Calculated properties

crystal & symmetry & functional & result \\
\hline
Ag2CdF4 & Cmmm & r2SCAN & electron mass (along c) 0.48 m_e; electron mass (along b) 0.49 m_e; electron mass (along a) 0.53 m_e \\
Bi2CrO6Zn & Cm & r2SCAN+U & electron mass (along b) 4.2 m_e; electron mass (at 4° from the normal to the ab plane) 6.6 m_e \\
Ba3O6W & P-1 & r2SCAN & electron mass (at 22° from [1−10]) 0.70 m_e; electron mass (at 18° from [110]) 0.99 m_e; electron mass (at 5° from c) 1.6 m_e \\
Fe2O5Ti & C2/c & r2SCAN+U & electron mass (at 34° from the normal to the bc plane) 2.3 m_e; electron mass (at 34° from c) 4.0 m_e; electron mass (along b) 12 m_e \\
LuTeBr & Pmmn & r2SCAN+rVV10 & electron mass (along b) 0.67 m_e; electron mass (along a) 0.78 m_e; electron mass (along c) 1.3 m_e \\
Zr2ON2 & C2 & r2SCAN & electron mass (at 14° from a) 0.97 m_e; electron mass (along b) 2.5 m_e; electron mass (at 14° from the normal to the ab plane) 2.9 m_e \\
Ce2PrS6Tl3 & C2/m & r2SCAN+rVV10 & electron mass (along a) 5.8 m_e; electron mass (normal to the ab plane) 7.9 m_e; electron mass (along b) 8.9 m_e \\
AgF4Rh & C2/c & r2SCAN & electron mass (at 6° from c) 2.0 m_e; electron mass (at 6° from the normal to the bc plane) 3.1 m_e; electron mass (along b) 4.3 m_e \\
O3Rb3SeV & R3c & r2SCAN+rVV10 & electron mass (in the ab plane) 10 m_e; electron mass (along c) 15 m_e \\
CrO8P2Sr & C2/m & r2SCAN+U & electron mass (along a) 0.54 m_e; electron mass (along b) 5.0 m_e; electron mass (normal to the ab plane) 21 m_e \\
Ag2F5 & P-1 & r2SCAN & electron mass (at 14° from [111]) 0.90 m_e; electron mass (at 11° from [11−1]) 2.8 m_e; electron mass (at 20° from [1−10]) 11 m_e \\
AtBa2P & R-3m & r2SCAN+rVV10 & electron mass (in the ab plane) 0.45 m_e; electron mass (along c) 0.53 m_e \\
C8H20Cl2N2O3Pt & P-1 & r2SCAN+rVV10 & electron mass (at 7° from b) 1.7 m_e; electron mass (at 14° from the normal to the bc plane) 4.3 m_e \\
Li3Y2MnS6 & P-1 & r2SCAN & electron mass (at 7° from [10−1]) 0.88 m_e; electron mass (at 13° from [111]) 1.1 m_e; electron mass (at 16° from [1−11]) 7.4 m_e \\
Mn2O8P2Sr & P-1 & r2SCAN+U & electron mass (at 17° from [101]) 0.54 m_e; electron mass (at 19° from [01−1]) 0.56 m_e; electron mass (at 24° from [1−10]) 0.57 m_e \\
C4H10N3O5P & P-1 & r2SCAN+rVV10 & electron mass (at 6° from b) 1.7 m_e; electron mass (along a) 6.2 m_e \\
BaGe2O7Ti & C2 & r2SCAN & electron mass (at 6° from [101]) 3.9 m_e; electron mass (at 17° from [10−1]) 13 m_e; electron mass (along b) 32 m_e \\
AlF6KZn & Pnma & r2SCAN & electron mass (along a) 0.55 m_e; electron mass (along c) 0.59 m_e; electron mass (along b) 0.60 m_e \\
MoO4P & Cmcm & r2SCAN+U & electron mass (along c) 1.1 m_e; electron mass (along b) 1.2 m_e; electron mass (along a) 1.3 m_e \\
ErHo2Rb3Te6 & C2/m & r2SCAN+rVV10 & electron mass (along b) 0.41 m_e; electron mass (along a) 0.41 m_e; electron mass (normal to the ab plane) 0.71 m_e \\
BrClPb & R-3m & r2SCAN+rVV10 & electron mass (in the ab plane) 0.46 m_e; electron mass (along c) 8.7 m_e \\
BaO3Si & P-1 & r2SCAN & electron mass (at 13° from [110]) 0.46 m_e; electron mass (at 18° from [1−10]) 0.56 m_e; electron mass (at 17° from [1−1−1]) 0.57 m_e \\
B2EuO6Y & R-3 & r2SCAN & electron mass (in the ab plane) 15 m_e; electron mass (along c) 28 m_e \\
Ba2YAg5Se6 & C2/m & r2SCAN+rVV10 & electron mass (along b) 0.32 m_e; electron mass (at 17° from a) 0.73 m_e; electron mass (at 17° from the normal to the ab plane) 2.5 m_e \\
Co3FrO6 & C2/m & r2SCAN+U & electron mass (along b) 18 m_e; electron mass (at 4° from a) 20 m_e \\
NpO6RbTa & Imma & r2SCAN & electron mass (along b) 2.1 m_e; electron mass (along c) 5.0 m_e; electron mass (along a) 8.7 m_e \\
Se3TlYZn & Cmcm & r2SCAN+rVV10 & electron mass (along a) 0.37 m_e; electron mass (along b) 0.98 m_e; electron mass (along c) 1.5 m_e \\
Ba2PaPuO6 & P21/c & r2SCAN & electron mass (at 7° from a) 35 m_e \\
AlBr3NSe & P21/c & r2SCAN+rVV10 & electron mass (at 8° from the normal to the bc plane) 5.3 m_e; electron mass (at 8° from c) 8.9 m_e; electron mass (along b) 19 m_e \\
Li2Nb4O11 & C2/m & r2SCAN+rVV10 & electron mass (along b) 0.70 m_e; electron mass (at 18° from the normal to the ab plane) 1.9 m_e \\
C11H14O4 & P21 & r2SCAN+rVV10 & electron mass (along a) 3.7 m_e; electron mass (along b) 9.7 m_e \\
C26H34N8NiO6S2 & P-1 & r2SCAN+rVV10 & electron mass (at 2° from [110]) 16 m_e \\